First-principles data

- cubic Mg$_3$ZnN (#221): HSE12s bulk elastic modulus 76 GPa
- tetragonal NiAg$_2$Al$_4$ (#107): PET-OMat-S (machine-learned potential) (remark: without LO-TO splitting) highest-frequency Γ mode without LO–TO splitting 299 cm⁻¹